Computed values

Q: What does HSE06 give for a Si DB (3 N back-bonds) with Sb on the Si site, Si₃N₄ on polar GaN, near-interface (GaN(000-1)/a-Si₃N₄, N face, interface 2, distance 1.0 Å into a-Si₃N₄) (remark: one site in one model; this method missed its lab check)?
A: The Fermi contact coupling of 121Sb at the atom carrying the most spin, charge state -1 is 300.7 MHz.